DFT results

We ran rev-vdW-DF2 on Cr-for-Mo substitution in a freestanding 2H-phase MoTe₂ monolayer (remark: its spin or shape changed in this method; a lower bound, as the guest's own compounds aren't counted; not checked against measurements) and found that its formation energy of the neutral defect, Mo-rich, relative to body-centred cubic Cr is 0.65 eV and its formation energy of the neutral defect, Te-rich, relative to body-centred cubic Cr is 0.12 eV.
We ran DFT-HSE06 on S_Ti defect in a free-standing TiS₃ monolayer (remark: not checked against measurements) and found that its formation energy when neutral (from α-S and hcp Ti) is 6.75 eV, its energy of formation when neutral, titanium-rich environment is 8.24 eV and its energy of formation when neutral, sulfur-rich environment is 2.26 eV.
We ran DFT-HSE06 on substitutional Mn on the Hf site in freestanding 1T-HfS₂ monolayer (remark: a hybrid suits the metal reservoir poorly; a lower bound, as the guest's own compounds aren't counted; not checked against measurements) and found that its E^f[D^0] at the Hf-rich limit, with α-Mn as the Mn reservoir is 3.81 eV and its E^f[D^0] at the S-rich limit, with α-Mn as the Mn reservoir is -1.50 eV.
We ran rev-vdW-DF2 on substitutional Mn on the Zr site in freestanding 1T-ZrS₂ monolayer (remark: a lower bound, as the guest's own compounds aren't counted; not checked against measurements) and found that its E^f[D^0] at the Zr-rich limit, with α-Mn as the Mn reservoir is 3.74 eV and its E^f[D^0] at the S-rich limit, with α-Mn as the Mn reservoir is -0.96 eV.